Computed values

Within TPSS, Au5Sn (space group C2/m) is found to have a 589 nm reflectivity of 74.64 %, an optical extinction coefficient at a wavelength of 589 nm of 4.216, a refractive index at 193 nm of 1.496 and an optical extinction coefficient at a wavelength of 193 nm of 1.799. ordered AlAs0.5Sb0.5 (space group R-3m) was studied in r2SCAN meta-GGA, where its a-axis lattice constant equals 3.796 angstrom and its lattice parameter c equals 19.91 angstrom. Within r2SCAN+D3(BJ)-ATM, Hf3Ir3GaGe2 (space group P-62m) (remark: doubtful: it includes the strain energy of another functional's geometry) is found to have a heat of formation of -0.94 eV/atom. The (110) surface of In3P2Sb (space group Cmc21) (12.7 Å thin film) was studied in HSE06 hybrid DFT, where its calculated minimum direct band gap equals 1.593 eV. Within optB88-vdW, Al4Mg2Sr3 (space group C2/m) is found to have a mean density of states in a window of roughly ±0.2 eV centred on EF of 0.544 states/eV per atom. Within MS0, the (110) surface of AuSn (space group Pm-3m) (14.8 Å thin film) (remark: doubtful: it includes the strain energy of another functional's geometry) is found to have a surface energy per unit area of 0.44 J/m2. A neutral silver-site vacancy (V_Ag) (site 1 of 6) in Ag6Pt5 (space group Cm) (33-atom supercell, Ag-rich conditions) was studied in HSE06 hybrid DFT (remark: doubtful: it includes the strain energy of another functional's geometry), where its defect formation energy equals 0.81 eV. Within r2SCAN meta-GGA, the (100) surface of Cu2YZn (space group Pnma) (3.4 Å thin film) (remark: doubtful) is found to have a mean density of states in a window of roughly ±0.2 eV centred on EF of 0.596 states/eV per atom. Within r2SCAN meta-GGA, Sc6Se8Zr (space group I4/mmm) is found to have an a-axis lattice constant of 7.677 angstrom and a lattice parameter c of 10.86 angstrom. Within r2SCAN+SOC, the (0001) surface of Al4C6HfZr2 (space group R-3m) (16.3 Å thin film) (remark: doubtful: it includes the strain energy of another functional's geometry) is found to have a surface energy per unit area of 1.19 J/m2. Within optB88-vdW, a thin (001)-oriented layer of Pt2Ta (thickness ≈ 8 Å, indexed as {11-20} in the underlying hexagonal cell, Nb substituted for the outermost Ta) is found to have a work function φ of 4.40 eV. A neutral Rh vacancy in RhSi2 (space group Cmce) (48-atom cell, Si-rich) was studied in r2SCAN meta-GGA (remark: doubtful), where its defect formation energy equals 1.61 eV. Within r2SCAN meta-GGA, palladium-site platinum (Pt_Pd) (11-fold site) in Ge2Pd7Sn (space group Fmmm) (1 of 21 replaced) is found to have a substitutional energy of 0.04 eV. Silicon-site niobium (Nb_Si) (site 3 of 5) in silicon carbide (space group P3m1) (1 of 35 replaced) was studied in DFT (PBEsol), where its total magnetic moment per cell equals 1 μ_B and its highest spin magnetic moment among all atomic sites equals 0.316 μ_B. Within r2SCAN meta-GGA, the (110) surface of NaO2 (space group Pa-3) (7.7 Å film) (remark: doubtful: the cells may be in different spin or electronic states, so their differences needn't come from the stated change) is found to have a surface energy per unit area of -0.01 J/m2. AlFeGe (space group P4/nmm) was studied in r2SCAN+rVV10, where its volume equals 14.0 Å3/atom. Within optB88-vdW, the (110) surface of HfIrSn (space group F-43m) (11.1 Å thin film) is found to have a work function φ of 4.00 eV. Within DFT (PBEsol), niobium-site rhodium (Rh_Nb) in niobium tetratelluride (space group C2/c) (1 of 6 replaced) (remark: doubtful) is found to have a substitutional energy of 2.32 eV. Scandium-site zirconium (Zr_Sc) in NiRhScY (space group F-43m) (1 of 8 replaced) was studied in SevenNet-0 (machine-learned potential), where its substitutional energy equals 0.34 eV. A neutral phosphorus-site vacancy (V_P) (site 2 of 3) in AlIn5P3Sb3 (space group Cm) (supercell size: 36 atoms, reference: pure elements) was studied in DFT (PBEsol) (remark: doubtful), where its defect formation energy equals 1.76 eV. Within DFT (PBEsol), the (001) surface of LaPd4Sn2 (space group P42/mnm) (6.3 Å thin film) is found to have a mean density of states in a window of roughly ±0.2 eV centred on EF of 0.731 states/eV per atom. Nb4Ru3V (space group Cmmm) was studied in MS-PBEl (remark: doubtful: it includes the strain energy of another functional's geometry), where its heat of formation equals -0.29 eV/atom. A neutral O interstitial in SnGeSiO6 (space group P312) (27-atom cell, from the pure elements) was studied in HSE06 hybrid DFT (remark: doubtful: it includes the strain energy of another functional's geometry), where its defect formation energy equals 4.02 eV. Within r2SCAN+rVV10, a two-dimensional crystal of F2O3Te2 (space group P-1) (2-layer slab) is found to have an EA of 3.56 eV.